| crystal | space group | case | theory | remark | formation energy [eV] |
|---|---|---|---|---|---|
| BaGa4O7 | C2/c | neutral oxygen vacancy (V_{O}) (site 2 of 4), 24 atoms per supercell, pure elements as reference | LDA | doubtful: it includes the strain energy of another functional's geometry | 4.73 |
| Zr2N2O | I4/mmm | neutral zirconium interstitial (Zr_{i}), 25 atoms per supercell, pure elements as reference | r2SCAN+D3(BJ)-ATM | doubtful: it includes the strain energy of another functional's geometry | 1.78 |
| K3WO3F3 | R3 | neutral potassium vacancy (V_{K}) (site 2 of 3), 30 atoms per supercell, pure elements as reference | PBEsol | - | 5.16 |
| MgRh2Ni | I-4m2 | neutral rhodium vacancy (V_{Rh}) (site 2 of 2), 32 atoms per supercell, pure elements as reference | PBEsol | - | 1.35 |
| BaAlP2O8 | P-3m1 | neutral interstitial hydrogen (H_{i}), 36 atoms per supercell, pure elements as reference | r²SCAN | - | -1.57 |
| Ni5GaSe8 | I-4m2 | neutral nickel interstitial (Ni_{i}), 28 atoms per supercell, pure elements as reference | HSE06 | doubtful: it includes the strain energy of another functional's geometry | 0.43 |
| TaMoS3Se | R3m | neutral selenium vacancy (V_{Se}), 24 atoms per supercell, pure elements as reference | vdW-DF3-opt1 | doubtful: it includes the strain energy of another functional's geometry | 3.15 |
| Au5In6Sb4 | P1 | neutral In-on-Au antisite (site 4 of 5), 30-atom cell, from the pure elements | PBEsol | - | 0.87 |
| VMo2NbS8 | Cm | neutral interstitial hydrogen (H_{i}), 24 atoms per supercell, pure elements as reference | r2SCAN+D3(BJ) | - | -0.24 |
| SrLaTi2O6 | Pmn21 | neutral antisite strontium on the lanthanum sublattice (Sr_{La}), 40 atoms per supercell, pure elements as reference | OFR2 | doubtful: it includes the strain energy of another functional's geometry | 0.37 |
| Mg5MnS6 | C2/m | neutral interstitial fluorine (F_{i}), 36 atoms per supercell, pure elements as reference | SCAN+rVV10 | doubtful: it includes the strain energy of another functional's geometry | -1.44 |
| ordered Ga0.4Al0.6Sb | I-4m2 | neutral antimony interstitial (Sb_{i}), 30 atoms per supercell, pure elements as reference | r2SCAN+D3(BJ)-ATM | doubtful: it includes the strain energy of another functional's geometry | 3.75 |
| RhNi4CuAl6 | Amm2 | neutral antisite copper on the nickel sublattice (Cu_{Ni}) (site 2 of 4), 24 atoms per supercell, pure elements as reference | SevenNet-l3i5 (machine-learned potential) | - | 0.80 |
| Nb12Pd3In | Pmmm | neutral palladium vacancy (V_{Pd}) (site 2 of 2), 32 atoms per supercell, pure elements as reference | r²SCAN | - | 3.87 |
| HfZr3V2N6 | P-1 | neutral nitrogen interstitial (N_{i}), 24 atoms per supercell, pure elements as reference | r2SCAN+rVV10 | doubtful: it includes the strain energy of another functional's geometry | 3.37 |
| zinc-blende aluminium arsenide | F-43m | neutral aluminum vacancy (V_{Al}), 54-atom cell, As-rich growth conditions | PET-OMat-S (machine-learned potential) | - | 2.94 |